First-principles data

Task: estimate the MS-PBEl result for a neutral W vacancy defect (VW) (site 2 of 2) in TiNbW₂N₄ (Pmm2, no. 25) (32-atom cell).
Answer: N(E) within ~0.4 eV of EF 0.245 states/eV per atom